H2* → 2 H* on Al-terminated Al3Ta(110) at 10.0 C nm⁻² precoverage (1.4 nm² of surface per periodic cell) was studied in harmonic transition-state theory on optB88-vdW//rev-vdW-DF2 (remark: the same calculation in rev-vdW-DF2 missed its lab check on clean surfaces' barriers; the surface itself rearranges; the layer rearranges into a lower form than its reference; counts from the reactant's rearranged layer; may include a further rebuilding of the surface; the products may have a lower form, or attract; a lower path may have been missed), where its 300 °C reverse rate constant per site at unit coverages, log10(k/s⁻¹) equals 3.4.
Within rev-vdW-DF2 on r²SCAN+rVV10 geometries, the reaction Si-F + H2S → Si-SH + HF of one molecule with one Si-F bond in FSG dielectric (SiOF) with [F] = 7 at.% (Si36F8O68) (at the bond with the lowest TS energy found) (remark: barely checked against measurements; the glass is a bond-switching model; probably about 0.2 eV too low, to judge by coupled cluster on molecules) is found to have an activation energy relative to the molecule's lowest-energy state next to the bond of 1.67 eV.
An O atom (bonded to 3 In; 3.01 Å from the defect) at interstitial H (charge -1; as a hydroxyl; nearest metals In at 2.7 Å, In at 2.8 Å, In at 2.8 Å, In at 3.0 Å and In at 3.0 Å) in amorphous phase of In-Ga-Zn-O with 10:1:1 cation stoichiometry was studied in LAK on r²SCAN geometries (remark: such values missed their lab check; a learned potential made the glass; metals trap two of the electrons, and in HSE06 such forms are almost never as stable as charge +1; includes a lasting rearrangement of the glass), where its ¹⁷O NMR quadrupolar coupling parameter C_Q equals 4.45 MHz.
An O atom (bonded to 1 In, 1 Ga and 2 Zn; 2.57 Å from the defect) at an O vacancy holding one H (charge -1; as H on metal; the missing O was bonded to 2 In and 2 Zn; nearest metals In at 1.7 Å, In at 2.0 Å, Zn at 2.3 Å, Zn at 2.9 Å and Ga at 3.6 Å) in amorphous phase of In-Ga-Zn-O with 5:1:3 cation stoichiometry was studied in r2SCAN (remark: not checked against measurements; a learned potential made the glass; it may ionize in a larger cell; metals trap two of the electrons, and in HSE06 such forms are almost never as stable as charge +1; without the cell's charged background, about 0.2 eV higher per unit of positive charge; with the core hole its sign may differ), where its O 1s binding energy shift in the initial-state approximation, relative to the O mean in the pristine film equals 0.23 eV and its initial-state O 1s core-level shift (CLS) from the same atom's binding energy in the pristine structure equals 0.04 eV.
the surface reaction (CH3)2NNH2* → CH3N(CH2)NH2* + H* on the (111) face of rhodium at an initial methylcyclopentadienyl (MeCp) coverage of 1.9 nm⁻² (1.57 nm² of surface per periodic cell) was studied in RPBE//rev-vdW-DF2 (remark: the clean surface's cell may differ in width), where its ETS(covered) − ETS(clean), both relative to the gas phase equals 0.59 eV.
Within r²SCAN+rVV10, the reaction GeH3SiH3(g) → GeH3* + SiH3* (dissociative adsorption) at the two atoms of one dimer (bare Ge and bare Ge) on H-terminated Ge(001)-(2×1) except at the reaction site (cell cross-section 2.56 nm² parallel to the surface) (remark: not checked against measurements) is found to have a binding energy before reaction (negative if bound) of -0.54 eV and an energy of the product relative to the separated reactants of -2.13 eV.
Within r2SCAN, a Mg atom occupying a Ga lattice site paired with interstitial H in zinc-blende GaAs (space group #216) (q = 0) (remark: such values missed their lab check, which had only other elements; one k-point can split like atoms by about 0.3 eV) is found to have a Ga 2p binding-energy shift from the defect-free crystal in the initial-state approximation (average of 2 atoms 3.7 Å from the defect center) of 0.06 eV, an initial-state shift in Ga 2p core-electron binding energy (ΔCEBE) from its perfect-crystal value, for a single atom 3.8 Å from the defect center of 0.19 eV, a Ga 2p binding-energy shift from the defect-free crystal in the initial-state approximation (average of 2 atoms 3.9 Å from the defect center) of -0.05 eV, a Ga 2p binding-energy shift from the defect-free crystal in the initial-state approximation (average of 3 atoms 4.3 Å from the defect center) of -0.08 eV and a Ga 2p binding-energy shift from the defect-free crystal in the initial-state approximation (average of 2 atoms 4.5 Å from the defect center) of -0.07 eV.
Within PBE0-D3(BJ) on r²SCAN+rVV10 geometries, the reaction Al-O + H2 → Al-H + H-O of one molecule with one Al-O bond in Al2SiO5 in the amorphous state (one typical reaction site, bond length 1.87 Å, first shell of the attacked Al: 5 O, of the leaving O: 4 Al at 84°, 123° and 138° to the bond) (remark: barely checked against measurements; a learned potential made the glass; probably about 0.2 eV too low, to judge by coupled cluster on molecules; the search is unsure in glasses with a metal) is found to have a transition-state energy relative to the gas-phase molecule and pristine glass of 2.66 eV and an activation energy relative to the molecule's lowest-energy state next to the bond of 2.46 eV.
The band of the bend of SiH bonded to three Si (2 modes per cell) at the reacting site before the step Br* + H* → HBr(g) (at the two atoms of one dimer (Si-Br and Si-H)) on (2×1)-reconstructed Si(001) with all other surface sites left bare (cell covering 2.4 square nanometres) was studied in r²SCAN+rVV10, where its lowest harmonic frequency in the band equals 605 1/cm and its upper end of the band's harmonic frequency range equals 621 1/cm.
Within one-shot HSE06 on r²SCAN+rVV10 orbitals and geometries, a slab model of the orthorhombic Pca21 Hf0.5Zr0.5O2 (101) surface (free-standing, 8 cation layers) (polar axis along c, alternating Hf and Zr planes, 2 H2O adsorbed per 37 Å² surface cell on each side) (remark: this method missed its lab check; it may have no barrier to the lower form; sensitive to the arrangement of H; only metastable; the k-mesh can miss a band edge) is found to have a bulk-referenced ionization potential of the negatively polarized surface of 7.67 eV.
the reaction SiH4* → SiH3* + H* on Si-terminated PtSi(011) (axes b < a < c) precovered with 10.1 F per nm² (1.58 nm² of surface per periodic cell) was studied in harmonic transition-state theory on r²SCAN+rVV10//rev-vdW-DF2 (remark: the same calculation in rev-vdW-DF2 missed its lab check on clean surfaces' barriers; the surface itself rearranges; the layer rearranges into a lower form than its reference; an adsorbed state may be short-lived; it may split as it lands; the layer has a lower arrangement that the search missed; counts from the reactant's rearranged layer; the top may be too high, as its layer is in a higher form than the reactant's; may include a further rebuilding of the surface; the barrier may be too low, as DFT didn't follow the whole path), where its log10 of the forward rate constant in s⁻¹ at 200 °C equals 1.5, its log10 of the forward rate constant in s⁻¹ at 300 °C equals 3.0 and its log10 of the forward rate constant in s⁻¹ at 400 °C equals 4.0.
Within r2SCAN, an extra F atom in amorphous Ti42C17N41 (in one cell, at the highest saddle of the easiest endless path, with nearby atoms Ti 1.97, Ti 2.23, N 2.37 Å away) (remark: a learned potential made the glass; no mode is imaginary here, as the unstable one also moves the host) is found to have a lowest of the three F vibrational frequencies with host atoms fixed of 152 1/cm, a second-highest of the three vibrational frequencies of F in the frozen host of 311 1/cm and a fluorine vibrational wavenumber in the fixed host (highest of three modes) of 450 1/cm.
Within RPBE//rev-vdW-DF2, the dissociation of Mo(NH)I* into MoI* and NH* on Mo/N-terminated β-Mo2N(001) (remark: the program warned about an electronic state; a lower path, on which other bonds change too, may exist) is found to have an activation energy (Ea) relative to the adsorbed reactant state of 1.54 eV.
Within ωB97X-D3(BJ), the transition state of the gas-phase ligand exchange Ni(dmap)2 + SiH(CH3)3 → NiH(dmap) + Si(CH3)3(OCH(CH2N(CH3)2)(CH3)) (singlet path; dmap: 1-dimethylamino-2-propoxide) is found to have an imaginary frequency magnitude of 66 1/cm, a length of the extra nickel-silicon bond connecting the two reaction partners of 2.36 angstrom, a MBO of the extra Ni–Si bond between the two reactants of 0.44 and a net charge of the first reactant fragment from Hirshfeld population analysis of 0.02 e.
A S atom occupying an O lattice site paired with a missing Si atom in alpha-quartz SiO2 (space group #154) (charge +1, spin 1/2, about C1 symmetry, nucleus: Si with 4 O at 1.59 to 1.64 Å, 2.99 Å from the atom with the most spin) was studied in HSE06 (remark: this charge is never the stable one; the isotropic part lacks core polarization), where its ²⁹Si isotropic hyperfine coupling constant equals 14.9 MHz and its ²⁹Si dipolar hyperfine coupling T (A∥ = a_iso + 2T) equals -1.54 MHz.
a Si vacancy near the interface of SiO2 on the (11-20) face of 4H-SiC (site coordinated to 4 C in the 4H-SiC layer, at a distance of 5.3 Å from interface 1) was studied in HSE06 (remark: one site in one model; a metastable level; the defect moves or rebonds away from this site; this method missed its lab check), where its optical transition level for charge +1 → 0 above EV of 4H-SiC equals 2.53 eV, its Franck-Condon relaxation energy in charge state 0 after the vertical transition from +1 equals 0.48 eV, its optical transition level for charge 0 → +1 above EV of 4H-SiC equals 1.51 eV, its Franck-Condon relaxation energy in charge state +1 after the vertical transition from 0 equals 0.53 eV and its total mass-weighted displacement, +1/0 equals 1.9 amu^½ Å.